{"formula": "tetragonal YPd3P", "sg": "I4mm, #107", "xc": "HSE06 hybrid DFT", "bulk modulus K [GPa]": 136}
{"formula": "rhombohedral LaFeAl4Ge2", "sg": "R-3m, #166", "xc": "SevenNet-l3i5 (machine-learned potential)", "bulk modulus K [GPa]": 85}
{"formula": "trigonal ZrNi2As2", "sg": "P-3m1, #164", "xc": "PET-OMat-S (machine-learned potential)", "bulk modulus K [GPa]": 134}
{"formula": "Mg2ScCu3", "sg": "P4/mmm", "xc": "DFT (PBEsol)", "bulk modulus K [GPa]": 80}
{"formula": "tetragonal Ir3PtGe4", "sg": "P4/mmm, #123", "xc": "DFT (PBEsol)", "bulk modulus K [GPa]": 208}
{"formula": "trigonal CsAgHfF6", "sg": "P312, #149", "xc": "PET-MAD-S 1.6 (machine-learned potential)", "bulk modulus K [GPa]": 23}
{"formula": "zinc-blende MgTe", "xc": "r2SCAN meta-GGA", "bulk modulus K [GPa]": 38}
{"formula": "trigonal Hg5ZnS2Te4", "sg": "P3m1, #156", "xc": "PET-OMAD-S (machine-learned potential)", "bulk modulus K [GPa]": 45}